compound & space group & system & method & remark & result \\
\hline
Sc$_3$GaCN & P$\bar{3}$m1, no. 164 & - & hybrid DFT (HSE06) & - & average DOS within approximately ±0.4 eV of the Fermi level 0.406 states/eV per atom \\
MgPt$_6$Sn intermetallic & P4/mmm, no. 123 & neutral platinum on the tin site (Pt$_\text{Sn}$), supercell size: 32 atoms & mBEEF & - & average DOS within approximately ±0.4 eV of the Fermi level 0.771 states/eV per atom \\
Hf5Zr2C3N4 & Cm & Ti substituting for Zr (next to 3 C and 3 N), 1 in 6 & hybrid DFT (HSE06) & - & average DOS within approximately ±0.4 eV of the Fermi level 0.204 states/eV per atom \\
titanium gold carbide Ti$_3$AuC & Pm$\bar{3}$m, no. 221 & - & DFT (r2SCAN) & - & average DOS within approximately ±0.4 eV of the Fermi level 0.576 states/eV per atom \\
Si$_5$C & P2/m, no. 10 & boron substituting for carbon (B$_\text{C}$), 1 out of 4 & DFT (PBEsol) & - & average DOS within approximately ±0.4 eV of the Fermi level 0.155 states/eV per atom \\
nickel silicide Ni$_7$Si & Fm$\bar{3}$m, no. 225 & indium substituting for silicon (In$_\text{Si}$), 1 out of 4 & rVV10 & - & average DOS within approximately ±0.4 eV of the Fermi level 1.313 states/eV per atom; total spin magnetic moment of the cell 10.96 Bohr magnetons; maximum site-projected spin moment 0.585 Bohr magnetons \\
Co$_2$PtCu$_{12}$Al intermetallic & C2/m, no. 12 & neutral platinum on the cobalt site (Pt$_\text{Co}$), supercell size: 32 atoms & DFT (PBEsol) & - & average DOS within approximately ±0.4 eV of the Fermi level 0.570 states/eV per atom; spin polarization P close to the Fermi level -40.39 %; total spin magnetic moment of the cell 3.983 Bohr magnetons; maximum site-projected spin moment 1.365 Bohr magnetons \\
aluminum boride AlB$_2$ & P6/mmm, no. 191 & zirconium substituting for aluminum (Zr$_\text{Al}$), 1 out of 18 & r2SCAN+SOC & - & average DOS within approximately ±0.4 eV of the Fermi level 0.103 states/eV per atom \\
Nb$_2$CrFe$_3$ intermetallic & R$\bar{3}$m, no. 166 & neutral chromium monovacancy (V$_\text{Cr}$), supercell size: 24 atoms & DFT (r2SCAN) & doubtful & average DOS within approximately ±0.4 eV of the Fermi level 1.041 states/eV per atom; spin polarization P close to the Fermi level 5.95 %; maximum site-projected spin moment 2.256 Bohr magnetons \\
Cr$_2$Co intermetallic & I4/mmm, no. 139 & neutral chromium on the cobalt site (Cr$_\text{Co}$), supercell size: 27 atoms & hybrid DFT (HSE06) & - & average DOS within approximately ±0.4 eV of the Fermi level 0.504 states/eV per atom \\
hexagonal Laves phase YbOs$_2$ & - & tantalum substituting for ytterbium (Ta$_\text{Yb}$), 1 out of 12 & hybrid DFT (HSE06) & - & average DOS within approximately ±0.4 eV of the Fermi level 0.830 states/eV per atom \\
WTi2O6 & C222 & - & r2SCAN+D3(BJ)-ATM & - & average DOS within approximately ±0.4 eV of the Fermi level 0.307 states/eV per atom; spin polarization P close to the Fermi level 40.29 %; maximum site-projected spin moment 0.566 Bohr magnetons \\
titanium sulfide TiS & P$\bar{6}$m2, no. 187 & phosphorus substituting for sulfur (P$_\text{S}$), 1 out of 27 & HSE12 & - & average DOS within approximately ±0.4 eV of the Fermi level 0.120 states/eV per atom \\
Y$_4$AgIn intermetallic & P4/mmm, no. 123 & palladium substituting for silver (Pd$_\text{Ag}$), 1 out of 4 & DFT (LDA) & - & average DOS within approximately ±0.4 eV of the Fermi level 1.214 states/eV per atom \\
L12 CoPt$_3$ & - & titanium substituting for cobalt (Ti$_\text{Co}$), 25% Ti substitution & DFT (PBEsol) & - & average DOS within approximately ±0.4 eV of the Fermi level 1.258 states/eV per atom; spin polarization P close to the Fermi level -40.78 %; total spin magnetic moment of the cell 8.932 Bohr magnetons; maximum site-projected spin moment 2.041 Bohr magnetons \\
Sc3ZnAl3Ge2 & P31m & - & hybrid DFT (HSE06) & - & average DOS within approximately ±0.4 eV of the Fermi level 0.350 states/eV per atom \\
AgGa$_6$Sn intermetallic & P4/mmm, no. 123 & - & hybrid DFT (HSE06) & - & average DOS within approximately ±0.4 eV of the Fermi level 0.348 states/eV per atom \\
Pd$_5$Cu$_7$ intermetallic & C2/m, no. 12 & platinum substituting for palladium (Pt$_\text{Pd}$) (next to 10 Cu and 2 Pd), 6.67% Pt substitution & DFT (PBEsol) & - & average DOS within approximately ±0.4 eV of the Fermi level 0.570 states/eV per atom \\
NbCoAl5 & P4/mmm & neutral Al vacancy (11-fold site), 28-atom cell & DFT (r2SCAN) & - & average DOS within approximately ±0.4 eV of the Fermi level 0.407 states/eV per atom \\
Ti6AlAs2 & P31m & - & DFT (r2SCAN) & - & average DOS within approximately ±0.4 eV of the Fermi level 0.539 states/eV per atom \\
sodium barium tantalum oxide NaBaTa$_2$O$_6$ & C2/m, no. 12 & carbon substituting for oxygen (C$_\text{O}$) (site 2 of 2), 1 out of 18 & DFT (PBEsol) & - & average DOS within approximately ±0.4 eV of the Fermi level 0.120 states/eV per atom \\
ScHfRuNi intermetallic & F$\bar{4}$3m, no. 216 & manganese substituting for ruthenium (Mn$_\text{Ru}$), 1 out of 8 & DFT (r2SCAN) & - & average DOS within approximately ±0.4 eV of the Fermi level 0.612 states/eV per atom \\
SrAu$_{11}$Cu intermetallic & P$\bar{1}$, no. 2 & neutral gold monovacancy (V$_\text{Au}$) (next to 12 Au, 1 Cu and 1 Sr), supercell size: 26 atoms & HISS & doubtful & average DOS within approximately ±0.4 eV of the Fermi level 0.192 states/eV per atom \\
lanthanum copper palladium antimonide LaCuPdSb$_2$ & Cmme, no. 67 & - & DFT (PBEsol) & - & average DOS within approximately ±0.4 eV of the Fermi level 0.412 states/eV per atom \\